Simulation summary

compound; symmetry; case; method; remark; result
InAl3P2As2; Pmm2, no. 25; -0.8% uniaxial strain along [100]; PBE; -; "hole mass (harmonic mean over directions) 0.250 m_e; energy relative to the unstrained cell 0.501 meV/atom; uniaxial stress, positive in tension -0.843 GPa"
pyrite-type MgTe2; Pa-3, no. 205; +1.5% biaxial strain in the (111) plane; r²SCAN; -; "hole mass (harmonic mean over directions) 0.590 m_e; energy relative to the unstrained cell 3.404 meV/atom; mean in-plane stress, positive in tension 1.227 GPa"
θ-Al2O3; C2/m, no. 12; -; PBE; -; hole mass (harmonic mean over directions) 4.517 m_e
ordered ZnS0.5Se0.5; P3m1, no. 156; -; LDA; -; hole mass (harmonic mean over directions) 0.314 m_e
paraelectric LiNbO3; -; -; mBJ; -; hole mass (harmonic mean over directions) 2.286 m_e
K4NaAgCl6; Cmmm, no. 65; +3.38% shear strain between [010] and [001]; PBE; doubtful: the differences between the cells may be largely numerical noise or rounding; hole mass (harmonic mean over directions) 1.944 m_e
Ge2N2O; Cmc21; +1% biaxial strain in the (001) plane; PBE; -; "hole mass (harmonic mean over directions) 1.630 m_e; energy relative to the unstrained cell 1.381 meV/atom; mean in-plane stress, positive in tension 1.910 GPa"
LaLu2SbO6; R32, no. 155; -; PBE; -; hole mass (harmonic mean over directions) 2.151 m_e
GeBi2SeTe3; -; atomically thin sheet; PBE; -; hole mass (harmonic mean over directions) 0.798 m_e
wurtzite MgO; P6_3mc, no. 186; +5.4% shear strain between [1-100] and [0001]; r²SCAN+D4; -; "hole mass (harmonic mean over directions) 1.101 m_e; energy relative to the unstrained cell 7.010 meV/atom; shear stress 3.556 GPa"
Bi2S3; -; atomically thin sheet, +6% uniaxial strain along a shortest lattice vector, other dimensions held; PBE; doubtful; hole mass (harmonic mean over directions) 0.809 m_e
BaCaHf2O6; Pmm2, no. 25; -; r²SCAN; doubtful; hole mass (harmonic mean over directions) 1.613 m_e
InAl2PAs2; I-4m2, no. 119; at 1 GPa; PBE; -; hole mass (harmonic mean over directions) 0.212 m_e
KLaHf2O6; P4/mmm; -; PBEsol; doubtful; hole mass (harmonic mean over directions) 1.562 m_e
cristobalite-type BPO4; I-4; -; PBEsol+D3(BJ); doubtful; hole mass (harmonic mean over directions) 2.329 m_e
IF3; Cmc2_1, no. 36; +1.5% shear strain between [001] and [010]; rev-vdW-DF2; -; "hole mass (harmonic mean over directions) 1.430 m_e; energy relative to the unstrained cell 0.101 meV/atom; shear stress 0.135 GPa"
Al4TeSe2S; P3m1, no. 156; -; vdW-DF-cx; -; hole mass (harmonic mean over directions) 0.314 m_e
wurtzite MgTe; P6_3mc, no. 186; +1.5% biaxial strain in the (10-10) plane; PBEsol; -; hole mass (harmonic mean over directions) 0.491 m_e
ordered Ga0.5Al0.5As; Cm, no. 8; -1% biaxial strain in the (001) plane; PBEsol; -; "hole mass (harmonic mean over directions) 0.195 m_e; energy relative to the unstrained cell 1.917 meV/atom; mean in-plane stress, positive in tension -1.332 GPa"
ScInAl2O6; R3, no. 146; +2% biaxial strain in the (10-10) plane; PBEsol; doubtful; hole mass (harmonic mean over directions) 1.899 m_e
BaZrO2Cl2; P4mm, no. 99; -; GLLB-SC; doubtful; hole mass (harmonic mean over directions) 1.712 m_e
InGa2Al2As5; Cm, no. 8; +2% biaxial strain in the (001) plane; PBE; -; "hole mass (harmonic mean over directions) 0.072 m_e; energy relative to the unstrained cell 6.587 meV/atom; mean in-plane stress, positive in tension 2.127 GPa"
CaCN2; R-3m, no. 166; +3% shear strain between [0001] and [1-100]; GLLB-SC; -; hole mass (harmonic mean over directions) 1.134 m_e
AlGaAsP; Pmm2, no. 25; +2.4% biaxial strain in the (010) plane; r²SCAN+rVV10; -; "hole mass (harmonic mean over directions) 0.241 m_e; energy relative to the unstrained cell 13.47 meV/atom; mean in-plane stress, positive in tension 4.089 GPa"